DFT results

DFT-PBEsol gives Rb$_{5}$NaO$_{2}$Te (P4/mmm) a lowest ω$_{opt}$(Γ) (< 0 if imaginary) of 45.21 cm-1.
DFT (LDA) predicts that CaGe$_{2}$Br$_{6}$ (R$\bar{3}$m) (remark: doubtful) has a hole effective mass m$_{h}$* harmonically averaged over directions of 2.067 m_0.
RPA@r2SCAN gives ScAgCuZn (F$\bar{4}$3m) an E$_{form}$ of -0.21 eV/atom.
SevenNet-0 (machine-learned potential) gives CrPt$_{2}$Ni$_{2}$ (C2/m) (remark: not the ground state) an E$_{form}$ of -0.18 eV/atom.